DFT results

Formula & Symmetry & Theory & Result \\
\hline
YNiGe$_3$ & Cmmm & r²SCAN & unscreened Drude plasma energy 4.15 eV; minimum unscreened plasma energy over polarizations 2.50 eV; lowest plasmon energy 16.58 eV; α$_s$ (opaque sample) 44 %; daylight transmittance of a 10 nm film 22 %; hyperbolic window width 0.00 eV \\
Zr2PdAu & P4/mmm & r²SCAN & unscreened Drude plasma energy 6.58 eV; minimum unscreened plasma energy over polarizations 6.38 eV; lowest plasmon energy 12.54 eV; quasi-static Q$_{LSPR}$ (−ε$_1$/ε$_2$) at 633 nm 1.4; α$_s$ (opaque sample) 30 %; daylight transmittance of a 10 nm film 45 % \\
ordered Sr$_{0.5}$Ca$_{1.5}$Zn & P4mm & r²SCAN & unscreened Drude plasma energy 4.12 eV; minimum unscreened plasma energy over polarizations 4.00 eV; lowest plasmon energy 9.56 eV; quasi-static Q$_{LSPR}$ (−ε$_1$/ε$_2$) at 633 nm 1.7; α$_s$ (opaque sample) 30 %; daylight transmittance of a 10 nm film 56 % \\
BaAu$_2$Si$_2$ & Fddd & r²SCAN & unscreened Drude plasma energy 3.18 eV; minimum unscreened plasma energy over polarizations 2.65 eV; lowest plasmon energy 12.08 eV; α$_s$ (opaque sample) 48 %; daylight transmittance of a 10 nm film 29 %; hyperbolic window width 0.00 eV \\
Cu$_5$Au$_2$ & C2/m & r²SCAN & unscreened Drude plasma energy 8.19 eV; minimum unscreened plasma energy over polarizations 8.02 eV; quasi-static Q$_{LSPR}$ (−ε$_1$/ε$_2$) at 633 nm 1.1; α$_s$ (opaque sample) 22 %; daylight transmittance of a 10 nm film 39 %; hyperbolic window width 0.00 eV \\
IrGe$_2$ & C2/m & r²SCAN & unscreened Drude plasma energy 3.96 eV; minimum unscreened plasma energy over polarizations 2.87 eV; lowest plasmon energy 20.25 eV; α$_s$ (opaque sample) 52 %; daylight transmittance of a 10 nm film 24 %; hyperbolic window width 0.14 eV \\
Ca2Pd3AgSn4 & P-4m2 & r²SCAN & unscreened Drude plasma energy 5.26 eV; minimum unscreened plasma energy over polarizations 4.14 eV; lowest plasmon energy 11.91 eV; quasi-static Q$_{LSPR}$ (−ε$_1$/ε$_2$) at 633 nm 1.3; α$_s$ (opaque sample) 32 %; daylight transmittance of a 10 nm film 46 % \\
Sr2CoAsN & P4/mmm & r²SCAN & unscreened Drude plasma energy 2.93 eV; minimum unscreened plasma energy over polarizations 1.88 eV; lowest plasmon energy 9.91 eV; α$_s$ (opaque sample) 64 %; daylight transmittance of a 10 nm film 46 %; hyperbolic window width 0.34 eV \\
MgPd$_2$ & I4/mmm & r²SCAN & unscreened Drude plasma energy 6.70 eV; quasi-static Q$_{LSPR}$ (−ε$_1$/ε$_2$) at 633 nm 0.49; α$_s$ (opaque sample) 35 %; daylight transmittance of a 10 nm film 35 %; hyperbolic window width 0.00 eV; average interband ε₂ between 800 and 2500 nm 12 \\
MgInAs & R$\bar{3}$m & r2SCAN+rVV10 & unscreened Drude plasma energy 2.46 eV; minimum unscreened plasma energy over polarizations 2.14 eV; lowest plasmon energy 0.63 eV; interband absorption edge 1.07 eV; width of the transparent window on the high-energy side of the plasmon 0.44 eV; α$_s$ (opaque sample) 53 % \\
MgAg5Ga6 & C2/m & r²SCAN & unscreened Drude plasma energy 7.35 eV; minimum unscreened plasma energy over polarizations 6.26 eV; lowest plasmon energy 11.81 eV; quasi-static Q$_{LSPR}$ (−ε$_1$/ε$_2$) at 633 nm 1.1; α$_s$ (opaque sample) 20 %; daylight transmittance of a 10 nm film 21 % \\
Ca$_3$ScGa$_4$ & P4/mmm & r²SCAN & unscreened Drude plasma energy 4.93 eV; minimum unscreened plasma energy over polarizations 3.89 eV; lowest plasmon energy 12.70 eV; quasi-static Q$_{LSPR}$ (−ε$_1$/ε$_2$) at 633 nm 0.27; α$_s$ (opaque sample) 36 %; daylight transmittance of a 10 nm film 27 % \\
Y3Pt2 & R-3 & r²SCAN & unscreened Drude plasma energy 1.84 eV; minimum unscreened plasma energy over polarizations 1.75 eV; lowest plasmon energy 12.09 eV; quasi-static Q$_{LSPR}$ (−ε$_1$/ε$_2$) at 633 nm 0.25; α$_s$ (opaque sample) 42 %; daylight transmittance of a 10 nm film 32 % \\
Y$_2$IrAu$_3$Al$_4$ & P$\bar{4}$m2 & r²SCAN & unscreened Drude plasma energy 4.40 eV; minimum unscreened plasma energy over polarizations 3.16 eV; lowest plasmon energy 15.00 eV; quasi-static Q$_{LSPR}$ (−ε$_1$/ε$_2$) at 633 nm 0.42; α$_s$ (opaque sample) 39 %; daylight transmittance of a 10 nm film 36 % \\
V$_3$WFe$_2$ & P4/mmm & r²SCAN & unscreened Drude plasma energy 5.04 eV; lowest plasmon energy 15.36 eV; α$_s$ (opaque sample) 39 %; daylight transmittance of a 10 nm film 17 %; hyperbolic window width 0.00 eV; average interband ε₂ between 800 and 2500 nm 37 \\
Cu$_6$AuAl$_2$ & P$\bar{1}$ & r²SCAN & unscreened Drude plasma energy 7.81 eV; minimum unscreened plasma energy over polarizations 7.51 eV; lowest plasmon energy 15.98 eV; quasi-static Q$_{LSPR}$ (−ε$_1$/ε$_2$) at 633 nm 2.6; α$_s$ (opaque sample) 22 %; daylight transmittance of a 10 nm film 49 % \\
Ag$_2$Te$_3$ & Immm & r2SCAN+rVV10 & unscreened Drude plasma energy 6.24 eV; minimum unscreened plasma energy over polarizations 0.91 eV; lowest plasmon energy 3.05 eV; width of the transparent window on the high-energy side of the plasmon 0.00 eV; quasi-static Q$_{LSPR}$ (−ε$_1$/ε$_2$) at 633 nm 2.5; α$_s$ (opaque sample) 33 % \\
ScWRu$_2$ & P4/mmm & r²SCAN & unscreened Drude plasma energy 4.17 eV; minimum unscreened plasma energy over polarizations 2.75 eV; lowest plasmon energy 10.51 eV; α$_s$ (opaque sample) 42 %; daylight transmittance of a 10 nm film 13 %; hyperbolic window width 0.00 eV \\
BaAu2AlSe4 & I222 & r2SCAN+rVV10 & unscreened Drude plasma energy 2.18 eV; minimum unscreened plasma energy over polarizations 2.13 eV; lowest plasmon energy 13.59 eV; α$_s$ (opaque sample) 74 %; daylight transmittance of a 10 nm film 71 %; hyperbolic window width 0.00 eV \\
BaNi$_2$Al & Pmmn & r²SCAN & unscreened Drude plasma energy 3.49 eV; minimum unscreened plasma energy over polarizations 1.51 eV; lowest plasmon energy 10.04 eV; quasi-static Q$_{LSPR}$ (−ε$_1$/ε$_2$) at 633 nm 0.09; α$_s$ (opaque sample) 43 %; daylight transmittance of a 10 nm film 30 % \\
U$_2$PN$_2$ & P$\bar{3}$m1 & r²SCAN & unscreened Drude plasma energy 1.11 eV; lowest plasmon energy 14.99 eV; α$_s$ (opaque sample) 60 %; daylight transmittance of a 10 nm film 30 %; hyperbolic window width 0.00 eV; average interband ε₂ between 800 and 2500 nm 14 \\
YScRhZn & F-43m & r²SCAN & unscreened Drude plasma energy 5.33 eV; lowest plasmon energy 12.83 eV; α$_s$ (opaque sample) 42 %; daylight transmittance of a 10 nm film 45 %; average interband ε₂ between 800 and 2500 nm 26 \\
V$_2$Ru$_3$Pt & I4$_1$/amd & r²SCAN & unscreened Drude plasma energy 4.20 eV; minimum unscreened plasma energy over polarizations 3.71 eV; quasi-static Q$_{LSPR}$ (−ε$_1$/ε$_2$) at 633 nm 0.14; α$_s$ (opaque sample) 30 %; daylight transmittance of a 10 nm film 10 %; hyperbolic window width 0.00 eV \\
PtCuSb & Cmce & r²SCAN & unscreened Drude plasma energy 4.65 eV; minimum unscreened plasma energy over polarizations 3.28 eV; lowest plasmon energy 15.29 eV; quasi-static Q$_{LSPR}$ (−ε$_1$/ε$_2$) at 633 nm 0.55; α$_s$ (opaque sample) 34 %; daylight transmittance of a 10 nm film 26 % \\